Simulation summary

Within TASK on r2SCAN geometries, C2/m β-Ga2O3 with 4.17% Se-for-Ga substitution (1.6×10²¹ dopants per cm³) (charge-neutral periodic doping, site bonded to 4 oxygen atoms, cell fixed to the undoped r2SCAN lattice, dopant site symmetry m, no spin-orbit interaction) (remark: not checked against measurements; another form is close in energy, and other methods may prefer it) is found to have a calculated average energy of the spin-minority Se p gap state, referenced to the valence-band maximum of 3.34 eV, a calculated bottom of the minority-spin Se p level in the gap above the valence band edge of 3.31 eV, a calculated upper band edge of the in-gap Se p level (minority spin) above the VB edge of 3.37 eV, an occupation of the in-gap Se p level in the minority-spin channel of 0.0 % and a Se weight of the minority-spin Se p gap level of 54 %.
An O atom (bonded to 1 In and 3 Zn; 2.86 Å from the defect) at interstitial H (charge -1; as a hydroxyl; nearest metals Zn at 2.4 Å, Zn at 2.7 Å, Zn at 2.7 Å, In at 2.8 Å and In at 2.9 Å) in In-Zn-O in the amorphous phase (In:Zn at. ratio 1:3) was studied in r2SCAN meta-GGA (remark: not checked against measurements; a learned potential made the glass; it may ionize in a larger cell; metals trap two of the electrons, and in HSE06 such forms are almost never as stable as charge +1; includes a lasting rearrangement of the glass; without the cell's charged background, about 0.2 eV higher per unit of positive charge; with the core hole its sign may differ), where its initial-state oxygen 1s core-electron binding energy minus its mean value in the film without defects equals -0.10 eV and its initial-state contribution to the O 1s binding energy shift, referenced to the same atom with no defect present equals -0.38 eV.
Within LAK on r2SCAN geometries, a Ga atom (bonded to 4 O; 3.17 Å from the defect) at an O vacancy (charge +2; the missing O was bonded to 1 In and 2 Ga; nearest metals Ga at 1.8 Å, In at 2.4 Å, Ga at 2.7 Å, Ga at 3.2 Å and In at 3.6 Å) in amorphous phase of In-Ga-Zn-O with 1:1:2 cation stoichiometry (remark: such values missed their lab check; a learned potential made the glass) is found to have a nuclear quadrupole coupling constant C_Q of ⁷¹Ga of 19.6 MHz.
Within LDA on r2SCAN+rVV10 geometries, a slab model of the orthorhombic Pca21 ZrO2 (001) surface (free-standing, 6 cation layers) (polar axis c, 1×2 cell, with 2 × (OH⁻ added on the positive face and H⁺ added on the negative face), doped with 1 N for O and 1 F for O per 53 Å² cell, dopants in the middle layers) (remark: not checked against measurements; sensitive to the arrangement of H; its sign can depend on which middle layer the dopants took) is found to have a doping-induced change in the vacuum level difference (positive polar surface minus negative polar surface) of -0.12 eV.
The band of the umbrella of CH3 bonded to N (mixed with the antisymmetric deformation of CH3 bonded to N; 3 modes per cell) at the reacting site before the step NMe2* + H* → HNMe2 (earlier: HNMe2 dissociates at a bond to H) on bare Ir(111) (1.0 nm² cell) was studied in r2SCAN+rVV10 (remark: not checked against measurements), where its per-cell infrared absorption intensity for light polarized normal to the surface equals 1.6 km/mol.
rock salt GaN with Li on 12.5% of the cation sites and Zr on 25% of the cation sites (stress-free, one quasi-random Ga30Zr12Li6N48 cell) was studied in r2SCAN+rVV10, where its effective coordination number of N equals 4.8 and its average first-shell bond length of N equals 2.103 Å.
Within ωB97M-V//r2SCAN+rVV10, the reaction Sc* + 3 F* + Hdmae(g) → Sc vacancy + ScF2(dmae)(g) + HF(g) (dmae = 2-dimethylaminoethoxide) at a top Sc atom (originally bonded to 5 F) on fivefold site of ScF3(100) (surface area of 1.62 nm² per cell) (remark: r2SCAN+rVV10 missed its lab check on which materials etch; includes a rearrangement of the surface; the vacancy's form may be peculiar to r2SCAN+rVV10) is found to have a net reaction energy per atom removed of 4.97 eV.
diffusion of the interstitial O along the (114)[1-10] symmetric tilt grain boundary in C11b WSi2 was studied in RPBE (remark: not checked against measurements), where its [1-10] migration barrier equals 1.80 eV, its [22-1] migration barrier equals 1.80 eV, its excess migration barrier over bulk for the easiest direction equals 0.92 eV and its migration barrier in the easiest direction minus the bulk's, plus the segregation energy equals -1.56 eV.